Simulation summary

AMSET (on r2SCAN's bands) predicts that bismuth diselenide (C2/m, no. 12) has an electron mobility in the cell of 165.3 cm²/Vs and a hole mobility μ_p in the solar cell of 94.4 cm²/Vs.
AMSET (on r2SCAN's bands) predicts that AlAs4GaMgSn (I-4, no. 82) (light: sun, lifetime: 1, gap: G0W0, bands: semilocal) has an electron mobility in the cell of 2068.7 cm²/Vs and a hole mobility μ_p in the solar cell of 155.4 cm²/Vs.